Computed values

Formula; Space group; Functional; Bulk modulus B0 [GPa]; experiment
Y2NiGe; No. 11; r²SCAN; 84; -
Cu2AlSeS2; No. 9; r²SCAN; 82; -
V5W3O20; No. 1; r2SCAN+U; 121; -
Yb3Ag2; No. 127; r²SCAN; 43; -
Ca3O2(AsO4); Cmc21; r²SCAN; 75; -
Ba2La2NiTe2O12; No. 148; r2SCAN+U; 108; -
rhombohedral Fe3B7O13Cl; -; r2SCAN+U; 146; -
Sc5Ni4Ag; No. 123; r²SCAN; 108; -
Zr3CAs; No. 63; r²SCAN; 158; -
MnFe6Ga6; No. 71; r²SCAN; 132; -
ScOsB2; No. 62; r²SCAN; 240; -
Ca3GaAs3; P63/m; r2SCAN+rVV10; 43; -
BaMgSnSb2; No. 36; r2SCAN+rVV10; 34; -
MnScO3; P21/c; r2SCAN+U; 137; -
Zn(AsF6)F; Imma; r²SCAN; 18; -
Sr2RhZn; No. 160; r2SCAN+rVV10; 28; -
Zr3Ti2In3; P63/mcm; r²SCAN; 105; -
BaHfF6; No. 166; r²SCAN; 56; -
KErP2S7; No. 14; r²SCAN; 24; -
Cu2FeO4; No. 74; r2SCAN+U; 175; -
Mg2PdZn; No. 123; r²SCAN; 77; -
SrIrGa2; No. 63; r²SCAN; 67; -
Fe3Al2Si3O12; No. 9; r2SCAN+U; 180; Fe3Al2Si3O12 (almandine, Ia-3d): bulk modulus = 177.9 GPa
Sr6Mn2RuO12; No. 12; r2SCAN+U; 131; -